Computed values

α-cristobalite SiO2(101) with 4.9 F per nm², etch step (*O)3SiF + HF(g) → (*O)2SiF2 + *OH (HF breaking the Si-O back bond), 1.63 nm² cell by r2SCAN+rVV10 -> change in surface-normal dipole per cell with products adsorbed vs. the pre-reaction surface (outward positive) 0.16 e Å
H/Si(111) at a coverage of one H on every top-layer Si atom, etch step (*Si)GeH3 + HF(g) + H2O(g) → *SiH + GeH3F(g) + H2O(g) (HF breaking the last Ge-Si back bond, with H2O as the proton's relay), periodic slab with a lateral area of 1.15 nm² by r2SCAN+rVV10 (remark: the saddle covers only part of the step) -> transition-state shift in the cell's outward dipole moment, referenced to the surface before the step 0.23 e Å, partial atomic charge (Hirshfeld) of the reacting Si in the transition structure -0.09 e, partial atomic charge (Hirshfeld) of the reacting Ge in the transition structure 0.33 e, partial atomic charge (Hirshfeld) of the reacting F in the transition structure -0.18 e, partial atomic charge (Hirshfeld) of the reacting O in the transition structure -0.11 e
H/Ge(110) at a coverage of one H on every top-layer Ge atom, etch step (*Ge)(*GeH)GeF2 + HF(g) → (*Ge)GeF3 + *GeH2 (HF breaking the Ge-Ge chain bond; once the site has reacted with 1 HF), periodic slab with a lateral area of 1.36 nm² by r2SCAN+rVV10 -> transition-state shift in the cell's outward dipole moment, referenced to the surface before the step -0.13 e Å, partial atomic charge (Hirshfeld) of the reacting F in the transition structure -0.15 e, partial atomic charge (Hirshfeld) of the reacting H in the transition structure 0.05 e, change in surface-normal dipole per cell with products adsorbed vs. the pre-reaction surface (outward positive) -0.18 e Å
F-covered Si$_{0.5}$Ge$_{0.5}$(100) surface (2×1, 1 F on each dimer atom), etch step (*Ge)(*GeF)(*Si)SiF + HF(g) → (*Ge)(*GeF)SiF2 + *SiH (HF breaking the Si-Si back bond), Si site, nearest neighbors before the step: F 1.59 Å, Si 2.35 Å, Ge 2.39 Å, Ge 2.47 Å, bond broken: 2.35 Å, cell area: 1.22 nm² by r2SCAN+rVV10 (remark: one random arrangement of the alloy) -> transition-state shift in the cell's outward dipole moment, referenced to the surface before the step 0.08 e Å, partial atomic charge (Hirshfeld) of the reacting F in the transition structure -0.04 e, partial atomic charge (Hirshfeld) of the reacting H in the transition structure 0.11 e, change in surface-normal dipole per cell with products adsorbed vs. the pre-reaction surface (outward positive) 0.01 e Å